initially unpassivated, dimerized germanium (100) in the buckled p(2×2) structure, after taking up 4.7 HF per nm² by adsorption, surface area of 1.28 nm² per cell / r2SCAN+rVV10 (remark: a rebuilt layer, which a real surface needn't reach; from a provisional projection) / average H–Ge ICOHP of added H bonded to 1 Ge: -6.21 eV / ⟨ICOBI⟩(H–Ge), added H, CN_Ge = 1: 0.93